Crystal	Symmetry	Theory	Energy of formation [eV per atom]
cubic Rb₄SnS₄	P4̄3n, cubic	HSE06	-1.14